Computed values

When a C atom (in a molecule with no bond to the surface; bonded to 3 H and O) of intact adsorbed MeOH on α-cristobalite SiO2(101) with 4.9 single silanols per nm² (coverage 0.61 per nm²) is calculated with r2SCAN+rVV10, the length of the C–H bond is 1.09 Å, the length of the C–O bond is 1.43 Å and the Δz above the uppermost heavy atom of the adsorbate-free surface is 2.4 Å.